Computed values

When tetragonal Cu2Sn2Y in P4/nmm, No. 129 (-2% biaxial strain parallel to (001)) is calculated with MACE-MPA-0 (machine-learned potential), the volume is 20 A^3/atom.

We ran GGA-PBEsol on tetragonal CeRu2Sb2 in I4/mmm, No. 139 and found that its spin polarisation of the electronic states near the Fermi level is 72.57 % and its largest on-site spin moment is 0.653 μB.